First-principles data

tetragonal PtPb₄(101) surface (space group P4/nbm), 8.9 Å film; DFT (PBE); E_vac − E_F 3.84 eV
orthorhombic CoB(001) surface (space group Pnma), 7.8 Å film; vdW-DF-cx; E_vac − E_F 5.05 eV
trigonal HfSeTe (space group P3m1), freestanding sheet, 2 layers; DFT-LDA (remark: doubtful); E_vac − E_F 5.14 eV
trigonal SnSTe (space group P3m1), freestanding sheet, 2 layers; r2SCAN+D3(BJ); E_vac − E_F 5.61 eV
monoclinic HfTiGa₂As₂(100) surface (space group C2), 4.4 Å film; DFT (PBE); E_vac − E_F 4.21 eV
rhombohedral Co₂PtNi₂(112̄0) surface (space group R3m), 7.7 Å film; DFT (PBE); E_vac − E_F 4.24 eV
tetragonal IrO₂(110) surface (space group P4₂/mnm), 16.0 Å film; DFT (PBE); E_vac − E_F 5.99 eV
LuH2, (111) film, about 14 Å thick, with Br for the outermost H; DFT (PBE); E_vac − E_F 3.71 eV